Computed values

formula & space group & system & method & remark & surface energy per unit area [J m⁻²] \\
\hline
Ag$_6$Al & No. 148 & (11$\bar{2}$0) surface, 7.6 Å thick & MS0 & doubtful: it includes the strain energy of another functional's geometry & 1.08 \\
Cd$_5$S$_3$SeTe & No. 44 & (010) surface, 6.4 Å thick & LDA & doubtful: it includes the strain energy of another functional's geometry & 0.47 \\
RuNi$_5$ & No. 59 & (010) surface, 15.0 Å thick & PET-OMat-S (machine-learned potential) & - & 2.23 \\
Cs$_2$SiH$_2$F$_4$ & No. 12 & (010) surface, 11.8 Å thick & optB88-vdW & - & 0.57 \\
L10 CoNi & No. 123 & (110) surface, 3.4 Å thick & r2SCAN+SOC & doubtful: it includes the strain energy of another functional's geometry & 2.44 \\
Ag$_3$Cd$_2$BiO$_6$ & No. 12 & (010) surface, 5.1 Å thick & r2SCAN & - & 0.66 \\
KYO$_2$ & No. 194 & (11$\bar{2}$0) surface, 3.4 Å thick & PBEsol & - & 0.89 \\
AuAsTe & Cm & (010) surface, 4.0 Å film & PBEsol & - & 0.39 \\